With DFT (PBEsol), we obtain for La3FeAl3Si2 (No. 157) a N(E) within ~0.4 eV of E_F of 0.596 states/eV per atom. Calculations on La5YSb6(010) (No. 12) (20.4 Å film) with DFT (r2SCAN) yield an E_vac − E_F of 3.55 eV. With WC, we obtain for TiCo2Al2 (I4/mmm) a maximum atom-resolved spin moment of 1.285 Bohr magnetons. Calculations on Pd3Zn2O8(110) (No. 12) (10.0 Å film) with r2SCAN+rVV10 yield a VBM depth below vacuum of 6.64 eV. With DFT-LDA, we obtain for lead substituting for silver (Pb_{Ag}) in AgH3NBr (No. 11) (1 in 8) a total spin magnetic moment of the cell of 0.999 Bohr magnetons and a maximum atom-resolved spin moment of 0.417 Bohr magnetons. With SOGGA, we obtain for the (11-20) surface of Hf2CBi (P63/mmc) (8.5 Å film) an E_vac − E_F of 4.03 eV. With MACE-MPA-0 (machine-learned potential), we obtain for NiPt3Si8 (No. 221) a ΔH_f of -0.38 eV/atom. With revTPSS, we obtain for rhenium substituting for tungsten (Re_{W}) in WGe2 (No. 139) (1 in 9) (remark: doubtful: it includes the strain energy of another functional's geometry) a substitution energy E_sub of 0.19 eV. Calculations on Sb substituting for Sn in K2SnHfSe4 (P2/m) (1 in 4) with WC (remark: doubtful: it includes the strain energy of another functional's geometry) yield a substitution energy E_sub of 0.80 eV. With PET-MAD-S 1.6 (machine-learned potential), we obtain for antimony substituting for selenium (Sb_{Se}) (next to 3 Cd and 1 Hg) in Cd4Hg3S5Se2 (No. 8) (1 in 6) a substitution energy E_sub of 2.10 eV. With BEEF-vdW, we obtain for the (100) surface of FePtPdNi (I-4m2) (5.7 Å film) (remark: doubtful: it includes the strain energy of another functional's geometry) a surface energy of 1.87 J m-2. With GAM, we obtain for a neutral mercury-on-sulfur antisite defect (Hg_{S}) (next to 3 Cd and 1 Hg) in ordered Cd0.875Hg0.125S0.25Se0.75 (No. 156) (32-atom cell, from the pure elements) (remark: doubtful: it includes the strain energy of another functional's geometry) an E_f of 3.41 eV.